Calculated properties

adsorbate-free W(110), C atom (in C5H7CuO2; bonded to O and 2 C, and to W of the surface) of the adsorbed product of the step Cu(acac)2 → Cu(acac)* + acac*, coverage 0.88 per nm²
functional: r²SCAN ΔSCF on r²SCAN+rVV10 geometries
remark: its lab check passed, but had no case like this; the product may have lower forms
BE(C 1s) relative to the Fermi edge with single-line experimental calibration: 284.89 eV

beta-trisilicon tetranitride (P6_3/m), Se_N, charge +2, spin 1/2, on the N site with 3 Si at a mean 1.73 Å, about C3h symmetry, nucleus: Si with 4 N at 1.72 to 1.78 Å, 3.39 Å from the atom with the most spin, mean of 6 alike
functional: r²SCAN on HSE06 geometries
spin density integrated over the atom's Voronoi cell: 0.001 electrons

HCOOH* → HCOO* + H* on acac-precovered Ir(111) (1.9 acac/nm²), 1.61 nm² cell, acac: acetylacetonate
functional: harmonic transition-state theory on optB88-vdW//rev-vdW-DF2
remark: the same calculation in rev-vdW-DF2 missed its lab check on clean surfaces' barriers; any barrier to entering the layer is left out
log10 of the reactive sticking probability at 300 °C, assuming no blocking by the layer: 0.0

amorphous In-Ga-Zn-O (In:Ga:Zn = 2:3:1), defect-free, quenched sample 7
functional: LAK ΔSCF on r²SCAN geometries
remark: such values missed their lab check; a learned potential made the glass
offset of the average oxygen 1s minus indium 3d binding-energy difference from the crystalline In2O3 value: 0.10 eV
shift in mean XPS binding energy difference (O 1s − Ga 2p), referenced to crystalline β-phase Ga2O3: -0.26 eV
offset of the average oxygen 1s minus zinc 2p binding-energy difference from the crystalline ZnO value: -0.29 eV

zinc blende indium(III) phosphide (F-43m), (O_P–S_P) defect complex, charge +1, spin 1/2, about Cs symmetry, nucleus: In with 1 O at 2.30 Å and 3 P at 2.57 to 2.59 Å, 3.74 Å from the atom with the most spin, mean of 2 alike
functional: r²SCAN on HSE06 geometries
remark: this charge is never the stable one; the isotropic part lacks core polarization; in a test radical the isotropic part was over 25% off the all-electron value
isotropic part of the ¹¹⁵In hyperfine interaction: 628 MHz
anisotropic ¹¹⁵In hyperfine interaction constant b (A∥ = a + 2b): 22.0 MHz

reaction [CH3][N]1[SiH]2[N]([CH3])[C]12[CH3]* → [CH3][N]1[Si]2[N]([CH3])[C]12[CH3]* + H* on Ni(111)
functional: harmonic transition-state theory on r²SCAN+rVV10//rev-vdW-DF2
remark: the same calculation in rev-vdW-DF2 missed its lab check on barriers; it probably has a faster way to split
log10 of the backward rate constant in site⁻¹ s⁻¹ at 300 °C and unit coverages: 10.6
log10 of the reaction probability per gas-surface collision at 300 °C: 0.0

reaction Cu(hfac)2(g) + 3 (CH3)3CNH2(g) → Cu(s) + Hhfac(g) + 3 CH3C(CH2)CH3(g) + 3 HCN(g) + 2 CO(g) + 6 HF(g), Hhfac: hexafluoroacetylacetone (enol), hfac: hexafluoroacetylacetonate
functional: r²SCAN+rVV10//rev-vdW-DF2
remark: this method missed its lab check, putting depositions too far uphill
ΔE_rxn (electronic): 7.86 eV
free energy of reaction, ΔGr, at 200 °C and a partial pressure of 1 bar for each gas: -1.52 eV
free energy of reaction, ΔGr, at 300 °C and a partial pressure of 1 bar for each gas: -3.27 eV
free energy of reaction, ΔGr, at 400 °C and a partial pressure of 1 bar for each gas: -5.02 eV

wurtzite zinc(II) oxide (P6_3mc), (Cu_Zn–Li_i) defect complex, charge +1, C1 symmetry, atom: the defect's Li, with 3 O, 1 Cu and 5 Zn as neighbours
functional: r²SCAN
Einstein frequency along the stiffest axis (all other atoms fixed): 520 cm⁻¹
middle principal Einstein frequency of the atom with the rest of the lattice held fixed: 436 cm⁻¹
ν̃_E (softest axis, all other atoms fixed): 376 cm⁻¹

decomposition of adsorbed Co(CO)2(NO) to adsorbed Co(CO)2 and adsorbed NO on the Co(0001) surface
functional: harmonic transition-state theory on r²SCAN+rVV10//rev-vdW-DF2
remark: the same calculation in rev-vdW-DF2 missed its lab check on barriers; a ligand is bound by another atom than usual
log10(kf/s⁻¹) at 200 °C: 11.7
log10(kf/s⁻¹) at 300 °C: 12.1
log10(kf/s⁻¹) at 400 °C: 12.3

hydroxylated α-cristobalite SiO2(101) (single silanols, 4.9 OH/nm²), band of the antisymmetric Si-O stretch of O bonded to two Si (one mode per cell) at the reacting site before the step O-SiMe3* + WF6 → O-WF5* + SiMe3F (earlier: SiMe3(NMe2) binds at O-H and loses NMe2 as HNMe2), 1.6 nm² cell
functional: GGA-PBEsol
remark: not checked against measurements; rough, from few k-points
IR intensity per cell summed over both in-plane directions: 17 km/mol

Ge(110), H-capped at every top Ge atom, with Cl in place of 4.4 H per nm², 1.36 nm² cell
functional: r²SCAN+rVV10
mean QTAIM (Bader) atomic charge of added Cl bonded to 1 Ge: -0.56 e
average Cl–Ge bond length of added Cl bonded to 1 Ge: 2.187 Å

hydroxylated hexagonal La2O3(0001) (10.0 OH/nm²), reacted acetic acid (split into C2H3O2 (on La) and H (on O)), coverage 0.83 per nm²
functional: r²SCAN on r²SCAN+rVV10 geometries
remark: one of several forms of this termination; the surface is metastable, as it has a lower form; other products may be lower
vacuum level (VL) shift due to the adsorbate, referenced to the adsorbate-free surface: 0.41 eV

5-atom manganese cluster supported on clean CoSi2(111) with Si-Co-Si trilayer termination, lowest form found, unreacted with the surface
functional: r²SCAN+rVV10
remark: this method missed its lab check; the flat form isn't level
island binding energy per atom with respect to well-separated adatoms (> 0 if bound): -0.85 eV
energy required to detach a single atom from the cluster onto the bare surface as an isolated adatom: -1.69 eV
average energy per atom needed to remove all atoms of the cluster from the surface to vacuum as free atoms: 3.70 eV

amorphous indium gallium oxide with an atomic In:Ga ratio of 3:1, O atom (neighbours Ga at 1.88 Å (which has 3 O), In at 2.20 Å (6 O), In at 2.20 Å (5 O), In at 2.26 Å (6 O); 3.41 Å from the defect) at an O vacancy holding one H (charge -1; as H on metal; the missing O was bonded to 3 In and 1 Ga; nearest metals Ga at 1.7 Å, In at 1.9 Å, In at 2.4 Å, In at 2.5 Å and In at 3.6 Å)
functional: r²SCAN
remark: not checked against measurements; a learned potential made the glass; it may ionize in a larger cell; metals trap two of the electrons, and in HSE06 such forms are almost never as stable as charge +1; without the cell's charged background, about 0.2 eV higher per unit of positive charge; with the core hole its sign may differ
initial-state contribution to the O 1s binding energy shift from the average over O atoms in the defect-free film: 0.23 eV
initial-state contribution to the O 1s binding energy shift, referenced to the same atom with no defect present: -0.39 eV

amorphous In-Ga-Zn-O (In:Ga:Zn = 5:1:6), O atom (bonded to 4 In; 3.08 Å from the defect) at an O vacancy holding two H (charge 0; as two H on metals; the missing O was bonded to 1 In and 2 Zn; nearest metals Zn at 1.9 Å, In at 2.1 Å, Zn at 2.1 Å, Zn at 2.8 Å and Zn at 3.0 Å)
functional: HSE06 on r²SCAN geometries
remark: such values missed their lab check; a learned potential made the glass; includes a lasting rearrangement of the glass
electric quadrupole coupling constant C_Q of the O-17 nucleus: -2.10 MHz

gas-phase dissociative electron attachment e⁻ + W(O)Et4 → W(O)Et3⁻ + C2H5
functional: B2GP-PLYP-D3(BJ)//ωB97X-D3(BJ)
remark: not checked against measurements
thermochemical threshold at 0 K: 1.20 eV